First-principles data

AuCu2Sn3 (11-20) surface (space group R-3, #148), slab thickness = 10.9 Å
functional: HSEsol
remark: doubtful: it includes the strain energy of another functional's geometry
surface energy: 0.88 J/m²

Ga4NAs2Sb (100) surface (space group I-42m, #121), slab thickness = 13.8 Å
functional: DFT-r2SCAN
surface energy: 1.05 J/m²

potassium lanthanum sulfide (KLaS2) (space group R-3m, #166), (11-20)-oriented surface, slab thickness = 12.7 Å
functional: r2SCAN+D3(BJ)
surface energy: 0.86 J/m²

hexagonal perovskite rubidium cobalt trichloride (11-20) surface, slab thickness = 13.8 Å
functional: DFT-r2SCAN
surface energy: 0.15 J/m²

Na3BrI2 (110) surface (space group I4/mmm, #139), slab thickness = 12.6 Å
functional: BLYP
remark: doubtful: it includes the strain energy of another functional's geometry
surface energy: 0.02 J/m²

Sc2NO (space group C2/c), (110) surface, 9.5 Å film
functional: DFT-HSE06
remark: doubtful: it includes the strain energy of another functional's geometry
surface energy: 1.65 J/m²

VFe4AlSi2 (11-20) surface (space group R-3m, #166), slab thickness = 9.8 Å
functional: DFT-PBEsol
surface energy: 2.83 J/m²

Au8Zn2Sn (110) surface (space group C2/m, #12), slab thickness = 7.7 Å
functional: optB88-vdW
remark: doubtful: it includes the strain energy of another functional's geometry
surface energy: 0.81 J/m²